Calculations on Zn₁₇TiHf (space group R3m) with r2SCAN meta-GGA yield a shear modulus of 63.3 GPa, a Young's modulus (Y) of 158 GPa, a Poisson's ratio of 0.25, a density of 8.05 g/cc, a modulus of hydrostatic compression of 105 GPa and a universal anisotropy factor A_U of 0.02.

Calculations on Co₂Sr₂O₅ (space group Cm) with r2SCAN+U yield a shear modulus of 36.1 GPa, a Young's modulus (Y) of 93.9 GPa, a Poisson's ratio of 0.30, a density of 4.96 g/cc, a modulus of hydrostatic compression of 75.7 GPa and a universal anisotropy factor A_U of 0.28.